r²SCAN gives rhombohedral KNbO3 (space group No. 160) (remark: doubtful: two programs disagree under PBEsol) a mean electron mass of 0.78 m_e.

r2SCAN-L predicts that TlRbLi2TeSe (space group Pmm2) (3 + 3 superlattice) has a mean electron mass of 0.49 m_e.

GGA-PBEsol gives RbZnAs (space group No. 194) (remark: doubtful: the gap is so narrow that the bands may be inverted) a mean electron mass of 0.04 m_e.

GGA-PBEsol predicts that InNbO4 (space group No. 63) has a mean electron mass of 0.78 m_e.

LDA+SOC gives LaGaTeSe (space group No. 6) (2 + 2 superlattice) (remark: doubtful) a mean electron mass of 0.61 m_e.

GGA-PBEsol predicts that RbScSeS (space group No. 6) (3 + 3 superlattice) (remark: doubtful) has a mean electron mass of 0.72 m_e.

r²SCAN predicts that ordered AgIn0.5Ga0.5O2 (space group No. 13) (2 + 2 superlattice) has a mean electron mass of 0.32 m_e.

GGA-PBEsol gives KAlSb (space group C2/m) a mean electron mass of 0.32 m_e.

r²SCAN gives Cs2AuCuTe2 (space group C2/m) a mean electron mass of 0.35 m_e.

GGA-PBEsol gives ordered CaZn0.5Cd0.5P (space group No. 10) (2 + 2 superlattice) a mean electron mass of 0.36 m_e.

HLE16 predicts that Mg3Cd3Se2Te4 (space group No. 8) has a mean electron mass of 0.22 m_e.

SCAN predicts that ordered MgSn0.5Ge0.5O3 (space group No. 12) (1 + 1 superlattice) has a mean electron mass of 0.28 m_e.

r²SCAN gives alpha-cristobalite GeO2 (space group P41212) a mean electron mass of 0.44 m_e.

r²SCAN gives CsRbCaMgSb2 (space group No. 6) (2 + 2 superlattice) a mean electron mass of 0.20 m_e.

GGA-PBEsol gives ZnCN2 (space group No. 166) a mean electron mass of 0.69 m_e.

LDA gives ScGaNb2O8 (space group No. 3) (1 + 1 superlattice) a mean electron mass of 1.70 m_e.